clean Fe(100), recoil ejection of Fe from the surface, outermost Fe atom (9 Fe–Fe bonds to the surface) given a recoil energy of 5.865 eV along the outward normal, 0.65 nm² cell, 0 K, single trajectory by r2SCAN molecular dynamics -> vertical rise Δz of Fe at 137.11 fs 3.57 Å, vertical rise Δz of Fe at 170.74 fs 4.01 Å